Simulation summary

Task: estimate the CCSD(T)//ωB97X-D3(BJ) result for the gas-phase dissociative electron attachment e⁻ + ScH → Sc + H⁻ (remark: not checked against measurements; a ground state's spin is unsure).
Answer: thermodynamic energy threshold E_thr at 0 K 1.54 eV

Task: estimate the HSE06+rVV10 on r2SCAN+rVV10 geometries result for Y adatom on freestanding 1H-MoS2 (monolayer) with a triple S-column vacancy around one ring (adsorption site, 75-atom periodic sheet).
Answer: top filled electronic level, measured from the vacuum level on the side where the atom sits -5.59 eV and energy of the lowest unoccupied state referenced to the atom-side vacuum level -4.63 eV

Task: estimate the rev-vdW-DF2 result for the cyclo[CH(SiCl)CHCHCHCH](ad) → C5H5(ad) + SiCl(ad) step on the Si termination of hexagonal MoSi2(10-11) (remark: this method missed its lab check).
Answer: activation energy from the adsorbed reactant 0.94 eV

Q: What does DFT-HSE06 give for near-interface Sn_Ga plus H in an a-Al2O3/a-InGaZnO4 stack (2.5 Å deep in a-InGaZnO4, measured from interface 1) (remark: one site in one model)?
A: The net spin moment, q = +2 is 0.00 μB.

Task: estimate the CCSD(T)//PBE0-D3(BJ) result for the gas-phase reaction Ir(EtCp)(C2H4)2 + H2 → IrH(C2H4)2 + EtCpH (remark: not checked against measurements).
Answer: 298 K reaction enthalpy 202.7 kJ mol⁻¹

Task: estimate the ωB97M-V/C-PCM//B3LYP-D4 result for the aqueous cleavage of the Si-O bond of SiH3-OSiH3 (a cluster model of hydrogen silsesquioxane) by acid hydrolysis with H3O⁺ (3 added explicit waters, c(etchant) = 1 mol/L, along the associative path) (remark: this method missed its lab check; probably too high, as the hydronium must stay beside the bond).
Answer: ΔG‡(25 °C, largest rise from reactants or any earlier minimum) 82.3 kJ mol⁻¹ and lg(k/s⁻¹) per bond from Eyring theory at 25 °C and c(etchant) = 1 mol/L -1.6

Q: What does r2SCAN+rVV10 give for Be-substituted wurtzite AlN, 6.25% on cation sites, with 2.08% of N sites vacant to compensate (0 GPa, one Al45Be3N47 quasirandom supercell, spatially uniform +P to −P switching through P6_3/mmc) (remark: this method missed its lab check; real films switch at far lower fields)?
A: The forward intrinsic coercive field (maximum-slope estimate from the switching path) is 27.7 MV/cm and the theoretical intrinsic coercivity from the steepest slope of the polarization-reversal path, backward is 27.6 MV/cm.

Q: What does rev-vdW-DF2 give for monatomic bromine adsorbed on the (110) facet of gamma-phase TiAl terminated by aluminum atoms?
A: The adsorption zero-point energy difference, adsorbed minus free state is 0.02 eV, the q_Bader(ads) is -0.81 e, the change in work function due to adsorption of one adsorbate per 1.37 nm² is 0.17 eV and the highest-frequency harmonic mode of the adsorbate is 136 cm⁻¹.